MACE-MPA-0 (machine-learned potential) run on Sr2CaZr3O9 [Pm] finished: V/N = 14 Å³ per atom
r2SCAN run on Al3InAs2Sb2 [P3m1] finished: lattice parameter along the a axis = 4.242 Å, unit-cell parameter c = 14.07 Å, density = 4.462 g cm⁻³, average distance from each atom to its closest neighbor = 2.578 Å
BLYP run on HfTa3Si2C6 [P3m1] finished: calculated electronic band gap = 0.0 eV
GFN1-xTB (tight binding) run on ordered Sn0.5Ge0.5C5 [P3m1] finished: density of states within about 0.4 eV of the Fermi energy = 0.202 states/eV per atom, c11 = 666.2 GPa, c12 = 227.5 GPa, c13 = 2.04 GPa, c33 = 111.3 GPa, c44 = -13.46 GPa
PET-OMat-S+D3(BJ) (machine-learned potential) run on AlRbS2 [Ama2] (remark: without LO-TO splitting) finished: highest Γ-point phonon frequency = 528 1/cm
HSE06 run on Pt3Si [C2/m], -0.75% biaxial strain in the (001) plane finished: density of states within about 0.2 eV of the Fermi energy = 0.138 states/eV per atom
PBEsol+DMFT run on FeGaO4 [I41md], +1.6% biaxial strain in the (001) plane, other dimensions held finished: largest screened d-shell local moment in the paramagnetic phase = 2.885 μ_B, largest instantaneous d-shell moment m_inst = 3.148 μ_B
r2SCAN run on ScBiO3 [P-1] finished: formation energy from the elements = -2.5 eV atom⁻¹
r2SCAN run on InGa4AsPSb3 [P1], on the lattice of InAl4AsPSb3 finished: calculated lowest direct band-gap energy E_dir = 0.232 eV
MACE-MPA-0 (machine-learned potential) run on Pt2Mg [Fd-3m] finished: longitudinal sound velocity v_l (polycrystalline) = 4.068 km s⁻¹, shear sound speed (polycrystalline) = 1.980 km s⁻¹, Debye temperature (elastic) = 256.2 K
mBEEF run on PtTi2S4Se2 [Cm] finished: calculated electronic band gap = 0.6 eV
HSE06 run on Cu4In3Sn3Sb2 [R3m], on the lattice of Au4In3Sn3Sb2 finished: calculated electronic band gap = 0.0 eV
r2SCAN+D3(BJ) run on C6N6O3 [P21], at 4 GPa finished: first-shell N bond distance (max.) = 1.379 Å, volume change = -16.47 %
BEEF-vdW run on D0a Ni3Nb, +0.75% shear strain between [010] and [100] finished: density of states within about 0.2 eV of the Fermi energy = 0.649 states/eV per atom
r2SCAN run on Nb2SiC [P63/mmc] finished: density = 6.745 g cm⁻³, average distance from each atom to its closest neighbor = 2.324 Å, lattice parameter along the a axis = 3.227 Å, unit-cell parameter c = 12.33 Å, average Si-site bond length (12 nearest neighbors) = 2.939 Å
vdW-DF-C09 run on anatase (TiO2) finished: formation energy from the elements = -3.4 eV atom⁻¹ [experimental value: formation enthalpy = -941.4 kJ/mol (anatase, 298 K)]
r2SCAN run on Co3Mn2Ge [P-3m1], at 6 GPa finished: magnetic moment = 1.5 μB per atom
SevenNet-l3i5 (machine-learned potential) run on CuSrSe2 [Cmcm], -1.2% biaxial strain in the (001) plane finished: E(ε) − E(0) = 1.680 meV per atom, average of the two in-plane principal stresses (tension taken as positive) = -0.869 GPa
HSE06 run on 8H-SiC, -1.6% biaxial strain in the (11-20) plane finished: calculated electronic band gap = 2.5 eV [experimental value: unstrained SiC (8H, P63mc): band gap = 2.86 eV (indirect, exciton gap)]
PET-OMAD-S (machine-learned potential) run on Bi2O2Te [I4/mmm], +1% uniaxial strain along [110] finished: V/N = 20 Å³ per atom
PET-OMat-S (machine-learned potential) run on Cu2Pd4YSi [R-3m], +1.5% biaxial strain in the (0001) plane finished: E(ε) − E(0) = 4.274 meV per atom, average of the two in-plane principal stresses (tension taken as positive) = 2.948 GPa
B3LYP run on delafossite YCuO2 [R-3m], +2% biaxial strain in the (0001) plane finished: calculated lowest direct band-gap energy E_dir = 4.513 eV
mBJ run on CaBaGeS4 [P21/m] finished: median photon energy of the optical transitions = 7.109 eV
HSE06 run on ZnHg2CdTe4 [P-4m2] finished: c33 = 56.05 GPa, c44 = 23.25 GPa, Poisson's ratio from the Hill-averaged bulk and shear moduli = 0.322, longitudinal sound velocity v_l (polycrystalline) = 3.100 km s⁻¹, shear sound speed (polycrystalline) = 1.589 km s⁻¹, Debye temperature (elastic) = 164.2 K
PET-MAD-S 1.6 (machine-learned potential) run on Ag6BiSbTe4Se4 [P1] finished: incompressibility = 31 GPa
EAM (force field) run on Cu4CoZr [F-43m] (remark: without LO-TO splitting) finished: highest Γ-point phonon frequency = 407 1/cm
PET-MAD-S 1.6 (machine-learned potential) run on PbSi5C3Ge3 [P3m1] finished: formation energy from the elements = 0.3 eV atom⁻¹
B1WC run on monoclinic As2Te3 finished: calculated lowest direct band-gap energy E_dir = 1.041 eV [experimental value: band gap = 1.0 eV (298 K)]
PBEsol run on Ni3Fe2Ge [P-3m1], at 4.5 GPa finished: volume change = -2.284 %
M06 run on C14H12N2S4 [P-1], at 2 GPa finished: calculated lowest direct band-gap energy E_dir = 2.298 eV
EV93 run on La3TiAl2O9 [P-3m1], at 12 GPa finished: magnetic moment = 0.1 μB per atom
r2SCAN-L run on Ti2HfC2 [P3m1] finished: density of states within about 0.2 eV of the Fermi energy = 0.391 states/eV per atom